Simulation summary

Formula & Symmetry & Case & Method & Magnetization M [μ_B/atom] \\
\hline
PtV₂Se₆ & No. 12 & FM spin arrangement & HSE06+D3(BJ) & 0.3 \\
FePdSe4 & C2/m & spins up-up-down & MS1 & 0.1 \\
Ni₂FeGaN & No. 123 & - & hybrid DFT (HSE06) & 0.5 \\
Fe5Co2Ni & R3m & - & HSEsol & 2.5 \\